Calculated properties

Within r2SCAN+rVV10 shifted to the HSE06 gap, NaSr3Br7 in Cmcm, no. 63 is found to have a refractive index extrapolated to infinite wavelength of 1.74, a high-frequency dielectric constant ε∞ of 3.03, an index of refraction at 589 nm of 1.77, a static electronic birefringence of 0.009, a refractive-index anisotropy at 589 nm of 0.009 and a Vd of 35.
Within r2SCAN, Ca4PdPt in P4/mmm, no. 123 is found to have a Bader partial charge averaged over Ca sites of 1.26 e, a Bader partial charge averaged over Pd sites of -2.41 e and a Bader partial charge averaged over Pt sites of -2.62 e.